First-principles data

Q: What does SevenNet-l3i5 (machine-learned potential) give for a neutral O interstitial in TaSnS2 (P63/mmc) (32-atom cell, from the pure elements)?
A: The E$_{f}$ is -2.0 eV.

Q: What does DFT (PBE) give for a 2D slab of WSSe (No. 160) (3L) (remark: doubtful)?
A: The IP is 5.6 eV.

Task: estimate the r2SCAN meta-GGA result for the (101) surface of Sc2BiO4Br (P4/mmm) (7.2 Å film) (remark: doubtful: it includes the strain energy of another functional's geometry).
Answer: specific surface energy 0.5 J m⁻²

Q: What does r2SCAN meta-GGA give for a (110)-oriented surface of ordered InP$_{0.5}$As$_{0.5}$ (No. 122) (t$_{film}$ = 4.3 Å)?
A: The IP is 5.5 eV.

Q: What does DFT (PBEsol) give for a neutral In monovacancy ($\mathrm{V_{In}}$) in indium aluminum antimonide (In$_{2}$AlSb$_{3}$) (No. 119) (30-atom supercell, referenced to the pure elements)?
A: The E$_{f}$ is 2.3 eV.

Task: estimate the DFT (PBEsol) result for a 2D slab of MoSTe (remark: doubtful).
Answer: EA 4.0 eV

Task: estimate the DFT (PBE) result for BCT-zinc oxide.
Answer: a-axis lattice constant 5.623 Å, lattice constant c 3.287 Å, ρ$_{calc}$ 5.202 g cm⁻³, average distance from each atom to its closest neighbor 1.971 Å and average distance d$_{avg}$ from O to the 4 nearest atoms 2.006 Å
Experiment gives ZnO (hexagonal, P63mc) a density of 5.7 g/cm³ (293 K).

Q: What does DFT (PBEsol) give for antifluorite sodium oxide?
A: The Hill-averaged Poisson ratio is 0.229, the longitudinal sound speed in the polycrystalline material is 6.133 km/s, the polycrystalline shear wave velocity is 3.637 km/s and the Debye temperature (elastic) is 496.6 K.